Simulation summary

## (101)-oriented alpha-cristobalite SiO2 with 4.9 Q3 Si-OH surface sites per nm², band of the bend of OH bonded to In and Si (one mode per cell) at the reacting site after the step O-H* + InMe3 → O-InMe2* + CH4, 1.6 nm² supercell
DFT (PBEsol) results
remark: not checked against measurements; the product may have lower forms; rough, from few k-points
IR intensity per cell summed over both in-plane directions: 55 km/mol

## hydroxylated α-Al2O3(0001) (15.3 bridging OH/nm²), band of the O-H stretch of OH bonded to two Al (the lower in wavenumber of 2 such; one mode per cell) at the reacting site before the step O-H* + MoCl5 → O-MoCl4* + HCl, 1.4 nm² supercell
rev-vdW-DF2 results
remark: not checked against measurements
IR intensity per cell with the field normal to the surface: 6.1 km/mol